Simulation summary

At the PET-OMat-S (machine-learned potential) level, tetragonal Ti3NbRu4 (space group P4/mmm) shows a c44 of 88.47 GPa, a polycrystalline Poisson's ratio ν (Hill average) of 0.304, a polycrystalline longitudinal elastic wave velocity v_l of 6.176 km s⁻¹, a v_t (polycrystal) of 3.277 km s⁻¹ and a Debye temperature derived from elastic moduli of 442.4 K. At the MACE-MPA-0 (machine-learned potential) level, rhombohedral BaSb2As2O11 (space group R-3m) shows a c44 of 36.56 GPa, a polycrystalline Poisson's ratio ν (Hill average) of 0.272, a polycrystalline longitudinal elastic wave velocity v_l of 5.436 km s⁻¹, a v_t (polycrystal) of 3.041 km s⁻¹ and a Debye temperature derived from elastic moduli of 396.9 K. At the r2SCAN meta-GGA level, MgZrAuAg (space group F-43m) shows a c44 of 56.16 GPa, a polycrystalline Poisson's ratio ν (Hill average) of 0.353, a polycrystalline longitudinal elastic wave velocity v_l of 4.203 km s⁻¹, a v_t (polycrystal) of 2.002 km s⁻¹ and a Debye temperature derived from elastic moduli of 252.4 K. According to GGA-PBEsol, AgGa3 (space group P4/mmm) has a c44 of -1.31 GPa. According to PET-OMat-S (machine-learned potential), tetragonal Cs2ZnGeTe4 (space group I-42m) has a c44 of 5.48 GPa, a polycrystalline Poisson's ratio ν (Hill average) of 0.286, a polycrystalline longitudinal elastic wave velocity v_l of 2.307 km s⁻¹, a v_t (polycrystal) of 1.262 km s⁻¹ and a Debye temperature derived from elastic moduli of 123.3 K. According to PET-MAD-S 1.6 (machine-learned potential), Ta2Pb (space group I4/mmm) has a c44 of 57.82 GPa, a polycrystalline Poisson's ratio ν (Hill average) of 0.316, a polycrystalline longitudinal elastic wave velocity v_l of 3.620 km s⁻¹, a v_t (polycrystal) of 1.879 km s⁻¹ and a Debye temperature derived from elastic moduli of 231.3 K. At the r2SCAN meta-GGA level, cubic TiCoBi (space group F-43m) shows a c44 of 50.43 GPa, a polycrystalline Poisson's ratio ν (Hill average) of 0.302, a polycrystalline longitudinal elastic wave velocity v_l of 4.735 km s⁻¹, a v_t (polycrystal) of 2.521 km s⁻¹ and a Debye temperature derived from elastic moduli of 320.5 K. At the PET-OMat-S (machine-learned potential) level, tetragonal TaNi5Al4 (space group P4/mmm) shows a c44 of 118.5 GPa and a polycrystalline Poisson's ratio ν (Hill average) of 0.327. At the SevenNet-0 (machine-learned potential) level, tetragonal CoNiCu (space group P4mm) shows a c44 of 68.77 GPa, a polycrystalline Poisson's ratio ν (Hill average) of 0.364, a polycrystalline longitudinal elastic wave velocity v_l of 5.425 km s⁻¹, a v_t (polycrystal) of 2.509 km s⁻¹ and a Debye temperature derived from elastic moduli of 375.4 K. At the PET-OMAD-S (machine-learned potential) level, rhombohedral BaCaAuGa (space group R3m) shows a c44 of 7.05 GPa, a polycrystalline Poisson's ratio ν (Hill average) of 0.330, a polycrystalline longitudinal elastic wave velocity v_l of 2.696 km s⁻¹, a v_t (polycrystal) of 1.360 km s⁻¹ and a Debye temperature derived from elastic moduli of 141.6 K. According to HISS, trigonal Al3N2P (space group P3m1) has a c44 of 74.47 GPa, a polycrystalline Poisson's ratio ν (Hill average) of 0.256, a Vickers hardness (empirical model) of 13.61 GPa, a polycrystalline longitudinal elastic wave velocity v_l of 9.627 km s⁻¹, a v_t (polycrystal) of 5.512 km s⁻¹ and a Debye temperature derived from elastic moduli of 774.3 K. At the r2SCAN meta-GGA level, Mn4Pt4BiSb3 (space group P-43m) shows a c44 of 40.82 GPa, a largest atomic spin magnetic moment of 4.254 Bohr magnetons, a polycrystalline Poisson's ratio ν (Hill average) of 0.368, a polycrystalline longitudinal elastic wave velocity v_l of 3.830 km s⁻¹, a v_t (polycrystal) of 1.752 km s⁻¹ and a Debye temperature derived from elastic moduli of 215.2 K. According to PET-OMat-S (machine-learned potential), tetragonal CsNaMg2Sb2 (space group P4mm) has a c44 of 4.72 GPa, a polycrystalline Poisson's ratio ν (Hill average) of 0.251, a polycrystalline longitudinal elastic wave velocity v_l of 2.729 km s⁻¹, a v_t (polycrystal) of 1.574 km s⁻¹ and a Debye temperature derived from elastic moduli of 158.8 K. At the GGA-PBEsol level, rhombohedral KBa2O6At (space group R-3) shows a c44 of 11.39 GPa. According to PET-OMAD-S+D3(BJ) (machine-learned potential), LiPbBi (space group P4/nmm) has a c44 of 6.50 GPa, a polycrystalline Poisson's ratio ν (Hill average) of 0.352, a polycrystalline longitudinal elastic wave velocity v_l of 2.557 km s⁻¹, a v_t (polycrystal) of 1.220 km s⁻¹ and a Debye temperature derived from elastic moduli of 140.1 K. At the PET-MAD-S 1.6 (machine-learned potential) level, Ga3Al2P2Bi3 (space group R3m) shows a c44 of 27.52 GPa, a polycrystalline Poisson's ratio ν (Hill average) of 0.264, a polycrystalline longitudinal elastic wave velocity v_l of 3.960 km s⁻¹, a v_t (polycrystal) of 2.243 km s⁻¹ and a Debye temperature derived from elastic moduli of 247.1 K. At the GFN1-xTB (tight binding) level, B5PAs3Sb (space group R3m) shows a c44 of 103.0 GPa, a polycrystalline Poisson's ratio ν (Hill average) of 0.192, a Vickers hardness (empirical model) of 17.72 GPa, a polycrystalline longitudinal elastic wave velocity v_l of 7.614 km s⁻¹, a v_t (polycrystal) of 4.701 km s⁻¹ and a Debye temperature derived from elastic moduli of 648.4 K. At the HSE06 hybrid DFT level, trigonal Co2In3 (space group P-3m1) (remark: doubtful) shows a c44 of 25.67 GPa, a polycrystalline Poisson's ratio ν (Hill average) of 0.286, a polycrystalline longitudinal elastic wave velocity v_l of 3.671 km s⁻¹, a v_t (polycrystal) of 2.009 km s⁻¹ and a Debye temperature derived from elastic moduli of 246.0 K. According to PET-OMat-S (machine-learned potential), tetragonal InGa2Al2As5 (space group I-4m2) has a c44 of 44.44 GPa, a polycrystalline Poisson's ratio ν (Hill average) of 0.256, a Vickers hardness (empirical model) of 5.218 GPa, a polycrystalline longitudinal elastic wave velocity v_l of 4.798 km s⁻¹, a v_t (polycrystal) of 2.749 km s⁻¹ and a Debye temperature derived from elastic moduli of 311.8 K. According to PET-MAD-S 1.6 (machine-learned potential), Mo4PdSi5 (space group P4/mmm) has a c44 of 84.29 GPa, a polycrystalline Poisson's ratio ν (Hill average) of 0.348, a polycrystalline longitudinal elastic wave velocity v_l of 6.067 km s⁻¹, a v_t (polycrystal) of 2.930 km s⁻¹ and a Debye temperature derived from elastic moduli of 409.2 K. At the PET-OMAD-S (machine-learned potential) level, trigonal ScNi2P2 (space group P-3m1) shows a c44 of 57.16 GPa, a polycrystalline Poisson's ratio ν (Hill average) of 0.309, a polycrystalline longitudinal elastic wave velocity v_l of 6.379 km s⁻¹, a v_t (polycrystal) of 3.356 km s⁻¹ and a Debye temperature derived from elastic moduli of 462.6 K. According to HSE12s, cubic TaNiSi (space group F-43m) has a c44 of 89.78 GPa, a polycrystalline Poisson's ratio ν (Hill average) of 0.321, a polycrystalline longitudinal elastic wave velocity v_l of 5.647 km s⁻¹, a v_t (polycrystal) of 2.899 km s⁻¹ and a Debye temperature derived from elastic moduli of 394.6 K. At the MACE-MPA-0 (machine-learned potential) level, hexagonal RbLaO2 (space group P63/mmc) shows a c44 of 19.55 GPa, a polycrystalline Poisson's ratio ν (Hill average) of 0.275, a polycrystalline longitudinal elastic wave velocity v_l of 4.476 km s⁻¹, a v_t (polycrystal) of 2.493 km s⁻¹ and a Debye temperature derived from elastic moduli of 303.6 K. At the PET-MAD-S 1.6 (machine-learned potential) level, rhombohedral Hg2Zn3S2Te3 (space group R3m) shows a c44 of 17.56 GPa, a polycrystalline Poisson's ratio ν (Hill average) of 0.326, a polycrystalline longitudinal elastic wave velocity v_l of 3.439 km s⁻¹, a v_t (polycrystal) of 1.749 km s⁻¹ and a Debye temperature derived from elastic moduli of 193.6 K. According to MACE-MPA-0 (machine-learned potential), trigonal LaZrPO6 (space group P312) has a c44 of 54.64 GPa, a polycrystalline Poisson's ratio ν (Hill average) of 0.314, a polycrystalline longitudinal elastic wave velocity v_l of 6.582 km s⁻¹, a v_t (polycrystal) of 3.425 km s⁻¹ and a Debye temperature derived from elastic moduli of 485.5 K. According to MACE-MPA-0 (machine-learned potential), tetragonal IrPtGe4 (space group P4/mmm) has a c44 of 29.69 GPa, a polycrystalline Poisson's ratio ν (Hill average) of 0.405, a polycrystalline longitudinal elastic wave velocity v_l of 4.040 km s⁻¹, a v_t (polycrystal) of 1.614 km s⁻¹ and a Debye temperature derived from elastic moduli of 207.3 K. At the PET-OMAD-S (machine-learned potential) level, rhombohedral Sc2In2GaN5 (space group R-3m) shows a c44 of 77.73 GPa, a polycrystalline Poisson's ratio ν (Hill average) of 0.297, a polycrystalline longitudinal elastic wave velocity v_l of 6.802 km s⁻¹, a v_t (polycrystal) of 3.656 km s⁻¹ and a Debye temperature derived from elastic moduli of 540.7 K. According to PET-OMat-S (machine-learned potential), tetragonal In4P2AsSb (space group P-4m2) has a c44 of 32.77 GPa, a polycrystalline Poisson's ratio ν (Hill average) of 0.279, a Vickers hardness (empirical model) of 3.729 GPa, a polycrystalline longitudinal elastic wave velocity v_l of 4.004 km s⁻¹, a v_t (polycrystal) of 2.216 km s⁻¹ and a Debye temperature derived from elastic moduli of 237.5 K. At the PET-MAD-S 1.6 (machine-learned potential) level, BaScPd2Ga2 (space group P-3m1) shows a c44 of 17.51 GPa, a polycrystalline Poisson's ratio ν (Hill average) of 0.332, a polycrystalline longitudinal elastic wave velocity v_l of 3.788 km s⁻¹, a v_t (polycrystal) of 1.901 km s⁻¹ and a Debye temperature derived from elastic moduli of 226.4 K. At the GGA-PBEsol level, trigonal Li3YP2 (space group P-3m1) shows a c44 of 57.65 GPa, a polycrystalline Poisson's ratio ν (Hill average) of 0.166, a polycrystalline longitudinal elastic wave velocity v_l of 6.797 km s⁻¹, a v_t (polycrystal) of 4.302 km s⁻¹ and a Debye temperature derived from elastic moduli of 563.9 K. According to PET-OMAD-S (machine-learned potential), trigonal CdPb5Se3Te3 (space group P3m1) has a c44 of 9.58 GPa and a polycrystalline Poisson's ratio ν (Hill average) of 0.411. At the GAM level, rhombohedral InGa3AlSb5 (space group R3m) shows a c44 of 22.71 GPa, a polycrystalline Poisson's ratio ν (Hill average) of 0.227, a Vickers hardness (empirical model) of 3.785 GPa, a polycrystalline longitudinal elastic wave velocity v_l of 3.819 km s⁻¹, a v_t (polycrystal) of 2.270 km s⁻¹ and a Debye temperature derived from elastic moduli of 233.9 K.